First-principles data

Compound & Symmetry & System & Functional & Remark & Result \\
\hline
beta-Si3N4 & P63/m & Al on Si's site next to C on N's site, charge 0, on the N site with 3 Si at 1.73 Å, atom: C with 1 N at 1.72 Å, 2 Si at 1.86 Å and 1 Al at 1.98 Å, part of the defect & PBEsol ΔSCF on r2SCAN geometries & such values missed their lab check & core-level C 1s binding-energy shift (relative to C on Si's site at charge 0) -5.40 eV \\
α-cristobalite SiO2(101) with 4.9 single silanols per nm² & - & C atom (in a molecule with no bond to the surface; bonded to H, 2 C and Ru; C-C 1.44 to 1.52 Å, C-Ru 2.16 Å; one of 4 alike) of intact adsorbed (benzene)(1,3-cyclohexadiene)ruthenium, coverage 0.61 per nm² & HSE06 ΔSCF on r2SCAN+rVV10 geometries & not checked against measurements & core-level C 1s binding-energy shift (relative to C bonded to H, 2 C and Ru in gaseous Ru(C6H6)(chd), 1.43, 1.52 and 2.16 Å from its heavy neighbours) 0.24 eV \\
bare Mo(110) & - & C atom (bonded to H, 2 C and Co, and to Mo of the surface) of intact adsorbed CoCp2, coverage 0.89 per nm² & r2SCAN ΔSCF on r2SCAN+rVV10 geometries & not checked against measurements; partly dissociated, with a bond stretched by over 18% & core-level C 1s binding-energy shift (relative to C bonded to 4 H in gaseous CH4, after adding the adsorbate-free surface's work function) -1.71 eV; initial-state part of the C 1s shift (relative to C bonded to 4 H in gaseous CH4, after adding the adsorbate-free surface's work function) 2.73 eV; final-state (screening) part of the C 1s shift (relative to C bonded to 4 H in gaseous CH4, after adding the adsorbate-free surface's work function) -4.44 eV \\
pristine RuAl(110) & - & C atom (bonded to 3 H, and to Al and 2 Ru of the surface) of intact adsorbed CH3, coverage 1.00 per nm² & RPBE ΔSCF on r2SCAN+rVV10 geometries & not checked against measurements & core-level C 1s binding-energy shift (relative to C bonded to 4 H in gaseous CH4, after adding the adsorbate-free surface's work function) -2.12 eV \\
adsorbate-free Ir (111) facet & - & C atom (bonded to O and 2 C, and to Ir of the surface; C-O 1.40 Å, C-C 1.49 to 1.51 Å, C-surface Ir 2.18 Å) of intact adsorbed acetylacetone (enol), coverage 0.98 per nm² & PBEsol ΔSCF on r2SCAN+rVV10 geometries & not checked against measurements & core-level C 1s binding-energy shift (relative to C bonded to O and 2 C in gaseous Hacac, 1.25, 1.43 and 1.50 Å from its heavy neighbours, after adding the adsorbate-free surface's work function) -1.89 eV \\
SiO$_{2}$ layer on the 4H-SiC(11$\bar{2}$0) surface & - & C atom (bonded to 4 Si at 1.85 to 1.92 Å; 3.1 Å from the defect's centre; 5.3 Å into the 4H-SiC from the interface) at a C vacancy (charge +2; 3.8 Å into the 4H-SiC from the interface) in a stack & PBEsol ΔSCF on HSE06 geometries & atoms' shifts narrowly missed their lab check; one small model of the interface & core-level C 1s binding-energy shift (relative to the mean line inside the 4H-SiC without the defect) 0.96 eV; initial-state part of the C 1s shift (relative to the mean line inside the 4H-SiC without the defect) 1.10 eV; final-state (screening) part of the C 1s shift (relative to the mean line inside the 4H-SiC without the defect) -0.14 eV \\
(2×2)-O/Ru(0001) (0.25 ML, hcp hollow) & - & C atom (bonded to 3 H and N; 1.9 Å above the adsorbate-free surface's top heavy atom; one of 7 alike) of intact adsorbed Sn(NMe2)4, coverage 0.99 per nm² & PBEsol ΔSCF on r2SCAN+rVV10 geometries & not checked against measurements; at best metastable, as a reacted form is lower; a bond of the surface opens & core-level C 1s binding-energy shift (relative to C bonded to 3 H and N in gaseous Sn(NMe2)4, after adding the adsorbate-free surface's work function) -1.22 eV \\
bare Cu(111) & - & C atom (in C2H5S; bonded to 3 H and C) of the adsorbed product of the step EtSH → SEt* + H* (EtSH dissociates at a bond to H), coverage 1.14 per nm² & RPBE ΔSCF on r2SCAN+rVV10 geometries & not checked against measurements; the product may have lower forms & core-level C 1s binding-energy shift (relative to C bonded to 3 H and C in gaseous EtSH, after adding the adsorbate-free surface's work function) -1.61 eV \\
hydroxylated monoclinic HfO$_{2}$($\bar{1}$11) surface (2.3 terminal OH/nm², 2.3 bridging OH/nm²) & - & C atom (in C4H12NSi; bonded to 3 H and Si; one of 2 alike) of the adsorbed product of the step O-H* + SiMe2(NMe2)2 → O-SiMe2(NMe2)* + HNMe2, coverage 0.76 per nm² & HSE06 ΔSCF on r2SCAN+rVV10 geometries & not checked against measurements; the product may have lower forms & core-level C 1s binding-energy shift (relative to C bonded to 3 H and Si in gaseous SiMe2(NMe2)2) -0.22 eV \\
hydroxylated α-Al$_{2}$O$_{3}$(0001) (15.3 bridging OH/nm²) & - & C atom (bonded to 2 H, and to O of the surface) of intact adsorbed CH2, coverage 0.73 per nm² & HSE06 ΔSCF on r2SCAN+rVV10 geometries & not checked against measurements; at best metastable, as a reacted form is lower & core-level C 1s binding-energy shift (relative to C bonded to 4 H in gaseous CH4) -2.33 eV \\
pristine TiN(100) & - & C atom (in C3H9Si; bonded to 3 H and Si; one of 3 alike) of the adsorbed product of the step SiMe3Cl → SiMe3* + Cl*, coverage 0.86 per nm² & r2SCAN ΔSCF on r2SCAN+rVV10 geometries & not checked against measurements; the product may have lower forms & core-level C 1s binding-energy shift (relative to C bonded to 3 H and Si in gaseous SiMe3Cl, after adding the adsorbate-free surface's work function) -2.21 eV; initial-state part of the C 1s shift (relative to C bonded to 3 H and Si in gaseous SiMe3Cl, after adding the adsorbate-free surface's work function) -0.20 eV; final-state (screening) part of the C 1s shift (relative to C bonded to 3 H and Si in gaseous SiMe3Cl, after adding the adsorbate-free surface's work function) -2.01 eV \\
4H-SiC & P63mc & P on Si's site next to a vacancy of C, 4H polytype, charge +1, on the C site with 4 Si at 1.88 to 1.90 Å and the Si site with 4 C at 1.89 to 1.90 Å, atom: C with 1 P at 1.86 Å and 3 Si at 1.88 to 1.90 Å, 1.9 Å from the defect & PBEsol ΔSCF on r2SCAN geometries & such values missed their lab check & core-level C 1s binding-energy shift (relative to the same site in the perfect crystal) 0.71 eV; core-level C 1s binding-energy shift (relative to the mean over C's sites in the perfect crystal) 0.73 eV \\